DFT results

According to HSE06 ΔSCF on r2SCAN geometries, Ba replacing Hf next to Zr replacing Hf in monoclinic hafnium oxide (charge -2, atom: Ba with 7 O at 2.36 to 2.61 Å, part of the defect) (remark: such values missed their lab check, which had only other elements) has a Ba 3d core-level binding energy shift relative to substitutional Ba on the Hf site in charge state -2 of 0.04 eV.